First-principles data

SrRh4Si3 (P4/mmm)
functional: r2SCAN
average self-force constant of Sr: 98 N/m
average self-force constant of Rh: 221 N/m
average self-force constant of Si: 183 N/m

C4H6CdClN2O4P (P-1)
functional: r2SCAN+rVV10
average self-force constant of Cd: 114 N/m
average self-force constant of C: 792 N/m
average self-force constant of P: 977 N/m
average self-force constant of O: 420 N/m
average self-force constant of N: 627 N/m
average self-force constant of H: 232 N/m

In2GeTe (I-42d)
functional: r2SCAN+rVV10
average self-force constant of In: 108 N/m
average self-force constant of Ge: 153 N/m
average self-force constant of Te: 89 N/m

In6Sr2BaO12 (P-6)
functional: r2SCAN
average self-force constant of Ba: 94 N/m
average self-force constant of Sr: 161 N/m
average self-force constant of In: 245 N/m
average self-force constant of O: 156 N/m

ScFeF6 (R-3)
functional: r2SCAN+U
average self-force constant of Fe: 337 N/m
average self-force constant of Sc: 307 N/m
average self-force constant of F: 122 N/m

Fe2P-type Pd2Si
functional: r2SCAN
average self-force constant of Pd: 141 N/m
average self-force constant of Si: 142 N/m

CdIn4As4S (R3m)
functional: r2SCAN+rVV10
average self-force constant of Cd: 79 N/m
average self-force constant of In: 138 N/m
average self-force constant of As: 154 N/m
average self-force constant of S: 108 N/m

Na2PtSe2 (Cmc21)
functional: r2SCAN
average self-force constant of Na: 28 N/m
average self-force constant of Pt: 204 N/m
average self-force constant of Se: 123 N/m

Sr3Fe2O4Cl2 (I4/mmm)
functional: r2SCAN+U
average self-force constant of Sr: 102 N/m
average self-force constant of Fe: 185 N/m
average self-force constant of O: 136 N/m
average self-force constant of Cl: 52 N/m

ZnMg2O3 (P-3m1)
functional: r2SCAN
average self-force constant of Mg: 185 N/m
average self-force constant of Zn: 144 N/m
average self-force constant of O: 181 N/m

Cs2SO4 (Pnma)
functional: r2SCAN
average self-force constant of Cs: 36 N/m
average self-force constant of S: 1201 N/m
average self-force constant of O: 332 N/m

ZnMoO4 (P21/c)
functional: r2SCAN
average self-force constant of Zn: 150 N/m
average self-force constant of Mo: 944 N/m
average self-force constant of O: 263 N/m

Dy4Na5Si4O16F (I-4)
functional: r2SCAN
average self-force constant of Na: 46 N/m
average self-force constant of Dy: 257 N/m
average self-force constant of Si: 762 N/m
average self-force constant of O: 279 N/m
average self-force constant of F: 88 N/m

MgRb2H4 (Pnma)
functional: r2SCAN
average self-force constant of Rb: 25 N/m
average self-force constant of Mg: 139 N/m
average self-force constant of H: 43 N/m

rock-salt GaTe (Fm-3m)
functional: r2SCAN
average self-force constant of Ga: 40 N/m
average self-force constant of Te: 62 N/m

PbK2O3 (Pnma)
functional: r2SCAN
average self-force constant of K: 43 N/m
average self-force constant of Pb: 343 N/m
average self-force constant of O: 130 N/m

Ba2WMoO8 (I-4)
functional: r2SCAN
average self-force constant of Ba: 95 N/m
average self-force constant of W: 1044 N/m
average self-force constant of Mo: 953 N/m
average self-force constant of O: 250 N/m

Pt4Ti2HfSb4 (I-42m)
functional: r2SCAN
average self-force constant of Hf: 230 N/m
average self-force constant of Ti: 161 N/m
average self-force constant of Pt: 190 N/m
average self-force constant of Sb: 174 N/m

AlInSe3 (Cmc21)
functional: r2SCAN+rVV10
average self-force constant of In: 109 N/m
average self-force constant of Al: 166 N/m
average self-force constant of Se: 119 N/m

PtPdS2 (Pmna)
functional: r2SCAN
average self-force constant of Pd: 199 N/m
average self-force constant of Pt: 241 N/m
average self-force constant of S: 237 N/m

InCdSbSe (R3m)
functional: r2SCAN+rVV10
average self-force constant of Cd: 69 N/m
average self-force constant of In: 131 N/m
average self-force constant of Sb: 143 N/m
average self-force constant of Se: 97 N/m

Al2PbO4 (Ama2)
functional: r2SCAN
average self-force constant of Pb: 120 N/m
average self-force constant of Al: 453 N/m
average self-force constant of O: 266 N/m

arsenopyrite-type RhP2 (P21/c)
functional: r2SCAN
average self-force constant of Rh: 315 N/m
average self-force constant of P: 235 N/m

Ba2NBr (R-3m)
functional: r2SCAN+rVV10
average self-force constant of Ba: 75 N/m
average self-force constant of N: 52 N/m
average self-force constant of Br: 40 N/m

SbSeI (Pnma)
functional: r2SCAN+rVV10
average self-force constant of Sb: 98 N/m
average self-force constant of Se: 107 N/m
average self-force constant of I: 42 N/m

CaGeSiO5 (C2/c)
functional: r2SCAN
average self-force constant of Ca: 148 N/m
average self-force constant of Ge: 435 N/m
average self-force constant of Si: 717 N/m
average self-force constant of O: 303 N/m

Ni21InB20 (Pm-3m)
functional: r2SCAN
average self-force constant of Ni: 159 N/m
average self-force constant of In: 43 N/m
average self-force constant of B: 242 N/m

wülfingite (ZnO2H2)
functional: r2SCAN
average self-force constant of Zn: 195 N/m
average self-force constant of O: 372 N/m
average self-force constant of H: 245 N/m

VSc2FeO6 (P1)
functional: r2SCAN+U
average self-force constant of Fe: 159 N/m
average self-force constant of Sc: 239 N/m
average self-force constant of V: 361 N/m
average self-force constant of O: 193 N/m

Bi2AsS2 (C2/m)
functional: r2SCAN+rVV10
average self-force constant of Bi: 106 N/m
average self-force constant of As: 135 N/m
average self-force constant of S: 88 N/m

ordered Ba0.5Sr1.5Si (Pmc21)
functional: r2SCAN
average self-force constant of Ba: 46 N/m
average self-force constant of Sr: 56 N/m
average self-force constant of Si: 58 N/m

fergusonite NbTbO4
functional: r2SCAN
average self-force constant of Tb: 219 N/m
average self-force constant of Nb: 602 N/m
average self-force constant of O: 223 N/m